Computed values

ZnMe2 adsorbed on hydroxylated α-Al2O3(0001), with 15.3 bridging OH per nm² (coverage 0.73 × 10¹⁴ cm⁻², molecular state) was studied in r²SCAN+rVV10, where its substrate deformation energy E_def,sub equals 0.11 eV, its E(adsorbate in adsorbed geometry) − E(relaxed free adsorbate) equals 0.49 eV, its interaction energy between the distorted adsorbate and distorted surface equals -1.38 eV and its nonlocal dispersion contribution to the adsorption energy equals -0.30 eV.
Within r²SCAN+rVV10, HF on Si(100)-(2×1) bearing an OH–H pair on every dimer in the same-side (non-alternating) arrangement along the row (coverage 0.85 × 10¹⁴ cm⁻², molecular state) is found to have a substrate deformation energy E_def,sub of 0.05 eV, an E(adsorbate in adsorbed geometry) − E(relaxed free adsorbate) of 0.06 eV, an interaction energy between the distorted adsorbate and distorted surface of -0.84 eV, a nonlocal dispersion contribution to the adsorption energy of -0.06 eV, a ΔZPVE upon adsorption of 0.08 eV and a highest harmonic wavenumber of the adsorbate of 3082 cm^-1.
acetone adsorbed on bare Cu(111) (coverage 1.14 per nm², intact) was studied in r²SCAN+rVV10, where its substrate deformation energy E_def,sub equals 0.05 eV, its E(adsorbate in adsorbed geometry) − E(relaxed free adsorbate) equals 0.06 eV, its interaction energy between the distorted adsorbate and distorted surface equals -0.74 eV and its nonlocal dispersion contribution to the adsorption energy equals -0.29 eV.
Ru(EtCp)2 adsorbed on hydroxylated monoclinic ZrO2(-111), with 4.5 bridging OH per nm² (coverage 0.75 per nm², intact) was studied in r²SCAN+rVV10, where its substrate deformation energy E_def,sub equals 0.06 eV, its E(adsorbate in adsorbed geometry) − E(relaxed free adsorbate) equals 0.03 eV, its interaction energy between the distorted adsorbate and distorted surface equals -1.14 eV and its nonlocal dispersion contribution to the adsorption energy equals -0.67 eV.
TaCl5/hydroxylated anatase TiO2(001), terminal OH density 4.7 nm⁻² (coverage 0.78 × 10¹⁴ cm⁻², molecular state) was studied in r²SCAN+rVV10 (remark: the real surface's reconstruction is left out), where its substrate deformation energy E_def,sub equals 0.46 eV, its E(adsorbate in adsorbed geometry) − E(relaxed free adsorbate) equals 0.62 eV, its interaction energy between the distorted adsorbate and distorted surface equals -2.65 eV, its nonlocal dispersion contribution to the adsorption energy equals -0.46 eV, its ΔZPVE upon adsorption equals 0.02 eV and its highest harmonic wavenumber of the adsorbate equals 392 cm^-1.
HfCl4 on a-SiO2 with 2.1 OSiMe3 and 2.1 OH per nm² (coverage 0.69 × 10¹⁴ cm⁻², molecular state) was studied in r²SCAN+rVV10 (remark: distant slab atoms move, so it may depend on the cell's size; one small patch, and a learned potential made the glass; the surface is metastable, as it has a lower form), where its substrate deformation energy E_def,sub equals 0.67 eV, its E(adsorbate in adsorbed geometry) − E(relaxed free adsorbate) equals 1.10 eV, its interaction energy between the distorted adsorbate and distorted surface equals -3.19 eV, its nonlocal dispersion contribution to the adsorption energy equals -0.57 eV, its ΔZPVE upon adsorption equals 0.02 eV and its highest harmonic wavenumber of the adsorbate equals 361 cm^-1.
Within r²SCAN+rVV10, tricarbonyl(2,3-dimethylbutadiene)ruthenium adsorbed on Ru(0001), with a full layer of H in fcc hollows (coverage 0.99 × 10¹⁴ cm⁻², molecular state) is found to have a substrate deformation energy E_def,sub of 0.00 eV, an E(adsorbate in adsorbed geometry) − E(relaxed free adsorbate) of 0.01 eV, an interaction energy between the distorted adsorbate and distorted surface of -0.69 eV and a nonlocal dispersion contribution to the adsorption energy of -0.57 eV.
SiH3(NMe2) adsorbed on diamond(100)-(2×1), with one H on each dimer atom (coverage 0.99 × 10¹⁴ cm⁻², molecular state) was studied in r²SCAN+rVV10, where its substrate deformation energy E_def,sub equals 0.00 eV, its E(adsorbate in adsorbed geometry) − E(relaxed free adsorbate) equals 0.00 eV, its interaction energy between the distorted adsorbate and distorted surface equals -0.41 eV and its nonlocal dispersion contribution to the adsorption energy equals -0.30 eV.
Within r²SCAN+rVV10, RuO4 on bare C-type (bixbyite) Y2O3(111) (coverage 0.52 × 10¹⁴ cm⁻², molecular state) (remark: the gap nearly closes, so it's sensitive to the cell and method) is found to have a substrate deformation energy E_def,sub of 0.28 eV, an E(adsorbate in adsorbed geometry) − E(relaxed free adsorbate) of 0.18 eV, an interaction energy between the distorted adsorbate and distorted surface of -2.09 eV, a nonlocal dispersion contribution to the adsorption energy of -0.31 eV, a ΔZPVE upon adsorption of -0.01 eV and a highest harmonic wavenumber of the adsorbate of 963 cm^-1.
Within r²SCAN+rVV10, ZrCl4 adsorbed on a bare AlN(10-10) slab (coverage 1.08 × 10¹⁴ cm⁻², molecular state) is found to have a substrate deformation energy E_def,sub of 2.53 eV, an E(adsorbate in adsorbed geometry) − E(relaxed free adsorbate) of 4.69 eV, an interaction energy between the distorted adsorbate and distorted surface of -12.59 eV, a nonlocal dispersion contribution to the adsorption energy of -0.64 eV, a ΔZPVE upon adsorption of 0.04 eV and a highest harmonic wavenumber of the adsorbate of 448 cm^-1.
Within r²SCAN+rVV10, Hf(NEtMe)4 adsorbed on amorphous HfO2 with 6.7 OH per nm² (coverage 0.42 × 10¹⁴ cm⁻², molecular state) (remark: partly dissociated, with a bond stretched by over 18%; one small patch, and a learned potential made the glass; at best metastable, as a reacted form is lower in r2SCAN+rVV10) is found to have a substrate deformation energy E_def,sub of 1.39 eV, an E(adsorbate in adsorbed geometry) − E(relaxed free adsorbate) of 2.63 eV, an interaction energy between the distorted adsorbate and distorted surface of -5.97 eV and a nonlocal dispersion contribution to the adsorption energy of -1.12 eV.
HF adsorbed on a bare amorphous InGaZnO4 slab (coverage 0.86 × 10¹⁴ cm⁻², molecular state) was studied in r²SCAN+rVV10 (remark: one small patch, and a learned potential made the glass; at best metastable, as a reacted form is lower in r2SCAN+rVV10), where its substrate deformation energy E_def,sub equals 0.29 eV, its E(adsorbate in adsorbed geometry) − E(relaxed free adsorbate) equals 0.46 eV, its interaction energy between the distorted adsorbate and distorted surface equals -1.66 eV, its nonlocal dispersion contribution to the adsorption energy equals -0.13 eV, its ΔZPVE upon adsorption equals 0.04 eV and its highest harmonic wavenumber of the adsorbate equals 1608 cm^-1.